Computed values

Within rev-vdW-DF2//r²SCAN+rVV10, the reaction O-H* + MgCp2 → O-Mg(C5H5)* + CpH (first ligand exchange) on hydroxylated anatase TiO2(001) (4.7 terminal OH nm⁻²) (periodic surface cell, 1.28 nm²) (remark: r2SCAN+rVV10 missed its lab check on barriers; a structure isn't fully relaxed; charge probably enters the slab's conduction band, so it's sensitive to the k-mesh and method) is found to have an Ea (relative to the adsorbed state) of 0.34 eV.
The reaction H* + H* → H2(g) (recombinative desorption) at two bonded surface atoms (In-H and N-H) on otherwise uncovered (10-10) surface of InN (periodic surface cell, 1.61 nm²) was studied in rev-vdW-DF2//r²SCAN+rVV10 (remark: r2SCAN+rVV10 missed its lab check on barriers), where its reaction barrier equals 2.33 eV and its reverse activation barrier measured from the adsorbed final state equals 0.66 eV.
The reaction OH* + H* → O* + H2(g) (elimination from an adsorbed fragment; the group's H leaves with the other site's H, and its O atom bonds to that site) at two neighbouring top atoms (Al-OH and Al-H) on H-terminated AlN(0001) apart from the reaction site (H adatoms at 0.75 per surface atom, 1.00 nm² cell) was studied in rev-vdW-DF2//r²SCAN+rVV10 (remark: not checked against measurements; the surface rearranged as it relaxed), where its energy barrier measured from the start of the path equals 0.70 eV and its reverse activation barrier measured from the adsorbed final state equals 0.39 eV.
The reaction Al-O + NH3 → Al-NH2 + H-O of one molecule with one Al-O bond in Al2SiO5 (amorphous) (representative scissile bond of 1.8 Å, attacked Al center 4-fold coordinated by O, departing O 3-fold by Al, angled 123° and 127° from that bond) was studied in rev-vdW-DF2 on r²SCAN+rVV10 geometries (remark: barely checked against measurements; a learned potential made the glass; other bonds change too; probably about 0.2 eV too low, to judge by coupled cluster on molecules; the search is unsure in glasses with a metal; includes the molecule's move from another atom, where it may react more easily; the attacked bond doesn't fully break), where its reaction barrier measured from the molecule's most stable state beside the bond equals 0.81 eV.
The ligand transfer F* + Ga(CH3)3 → CH3* + GaF(CH3)2, which hands CH3 to a top La atom (originally bonded to 9 F) on LaF3(0001) (1.33 nm² cell) was studied in ωB97M-V//r²SCAN+rVV10 (remark: r2SCAN+rVV10 missed its lab check on barriers; a higher saddle may lie on the way; a lower path may exist), where its activation energy Ea, referenced to the adsorbed state equals 1.81 eV, its saddle-point energy relative to the separated reactants equals 0.74 eV and its reverse reaction barrier with the products still adsorbed equals 0.10 eV.
The reaction O-Mn(EtCp)* + H2O + H2O → O-Mn(OH)* + EtCpH + H2O (co-reactant's ligand exchange; following O-H* + Mn(EtCp)2 → O-Mn(EtCp)* + EtCpH; the grafted Mn is bonded to one O and one OH of the surface) on SiO2(101) surface (α-cristobalite) bearing 4.9 OH/nm² as single silanols (periodic surface cell, 1.63 nm²) was studied in rev-vdW-DF2//r²SCAN+rVV10 (remark: r2SCAN+rVV10 missed its lab check on barriers), where its Ea (relative to the adsorbed state) equals 0.93 eV, its ΔETS with reactants at infinite separation as reference equals -0.63 eV, its reverse activation barrier measured from the adsorbed final state equals 0.89 eV and its overall energy barrier including desorption (largest rise from any state to a later one) equals 1.74 eV.
The etch step *Ga + *OH + HF(g) → *Ga-F + H2O(g) (HF turning OH into H2O; once the site has reacted with 1 HF) on bare β-Ga2O3(010) (1.37 nm² cell) was studied in rev-vdW-DF2//r²SCAN+rVV10 (remark: not checked against measurements; the surface is metastable, as it has a lower form), where its forward barrier from the adsorbed state equals 0.03 eV, its saddle-point energy relative to the separated-reactant asymptote equals -0.28 eV and its E(TS) − E(adsorbed products) equals 0.86 eV.
Within HSE06-D3(BJ)//r²SCAN+rVV10, the etch step (*Ge)2GeF2 + H2O(g) → (*Ge)GeF2(OH) + *GeH (H2O breaking the Ge-Ge back bond; once the site has reacted with 1 HF) on Ge(111), with one H on each top Ge atom (1.25 nm² cell) (remark: r2SCAN+rVV10 missed its lab check on barriers) is found to have a forward barrier from the adsorbed state of 1.62 eV, a saddle-point energy relative to the separated-reactant asymptote of 1.32 eV and an energy barrier for the reverse reaction of 1.03 eV.
Within HSE06-D3(BJ)//r²SCAN+rVV10 with a ωB97M-V cluster correction, the etch step (*Si)(*SiF)2SiF + HCl(g) → (*Si)(*SiF)SiClF + *SiHF (HCl breaking the Si-Si chain bond) on (110)-oriented silicon in which every top surface atom carries one F atom (supercell cross-section 1.25 nm²) (remark: r2SCAN+rVV10 missed its lab check on barriers) is found to have a forward barrier from the adsorbed state of 2.19 eV, a saddle-point energy relative to the separated-reactant asymptote of 1.99 eV, an energy barrier for the reverse reaction of 1.88 eV and an overall barrier height (largest energy of any state relative to any preceding state) of 2.19 eV.
The etch step CH3Cl(g) → CH3 (on 3 W) + Cl (on 3 W) (CH3Cl breaking its C-Cl bond) on WC(0001) with W termination, clean (0.88 nm^2 surface supercell) was studied in r²SCAN+rVV10 (remark: not checked against measurements), where its activation energy Ea, referenced to the adsorbed state equals 0.26 eV, its saddle-point energy relative to the separated reactants equals -0.47 eV and its energy barrier for the back reaction equals 3.57 eV.
The reaction Ta-N + H2 → Ta-H + H-N of one molecule with one Ta-N bond in Ta3N5 (amorphous) (at the bond with the lowest TS energy found) was studied in r²SCAN+rVV10 (remark: barely checked against measurements; a learned potential made the glass; probably about 0.2 eV too low, to judge by coupled cluster on molecules; the search is unsure in glasses with a metal; the attacked bond doesn't fully break), where its reaction barrier measured from the molecule's most stable state beside the bond equals 0.24 eV.
Within rev-vdW-DF2 on r²SCAN+rVV10 geometries, the reaction Se-Se + H2S → Se-SH + H-Se of one molecule with one Se-Se bond in GeSe2 (amorphous) (at the bond with the lowest TS energy found) (remark: barely checked against measurements; a learned potential made the glass; probably about 0.2 eV too low, to judge by coupled cluster on molecules; a higher saddle may lie on the way) is found to have a reaction barrier measured from the molecule's most stable state beside the bond of 1.09 eV.
The etch step (*C)2(*CH)CH + CH3(g) → (*C)2(*CH)C• + CH4(g) (CH3• taking H) on diamond(100)-(2×1), with one H on each dimer atom (1.01 nm² cell) was studied in HSE06-D3(BJ)//r²SCAN+rVV10 with a ωB97M-V cluster correction (remark: r2SCAN+rVV10 missed its lab check on barriers; semilocal DFT tends to lower or remove radicals' barriers), where its forward barrier from the adsorbed state equals 0.62 eV, its saddle-point energy relative to the separated-reactant asymptote equals 0.50 eV and its E(TS) − E(adsorbed products) equals 0.68 eV.
Within RPBE//r²SCAN+rVV10, the etch step (*F)(*SbH)GaF2 → the surface without it + GaF3(g) (GaF3 leaving; once the site has reacted with 3 HF) on bare GaSb(110) (1.58 nm² cell) (remark: not checked against measurements; no saddle was found) is found to have an activation energy Ea of 0.86 eV.
The ligand transfer F* + Hacac → acac* + HF, which hands acac to a top Hf atom (originally bonded to 6 F) on HfF4(-111) (1.78 nm² cell) was studied in r²SCAN+rVV10 (remark: this method missed its lab check on barriers), where its activation energy Ea, referenced to the adsorbed state equals 0.89 eV, its saddle-point energy relative to the separated reactants equals -0.86 eV and its reverse reaction barrier with the products still adsorbed equals 0.56 eV.
The reaction ZnEt2 → ZnEt* + Et* (dissociative adsorption) on uncovered Cu(110) surface (periodic surface cell, 1.08 nm²) was studied in r²SCAN+rVV10 (remark: this method missed its lab check on barriers), where its Ea (relative to the adsorbed state) equals 0.17 eV, its ΔETS with reactants at infinite separation as reference equals -1.86 eV and its activation energy for the back reaction equals 0.28 eV.